We ran rev-vdW-DF2//r²SCAN+rVV10 on atomic Cl adsorbed on α-cristobalite SiO2(101) with 4.9 single silanols per nm² (coverage 0.61 per nm²) (remark: the same calculation in r2SCAN+rVV10 missed its lab check) and found that its binding energy to the surface (negative if bound) is -0.54 eV and its energy of adsorption from half an isolated Cl₂ molecule is 0.88 eV.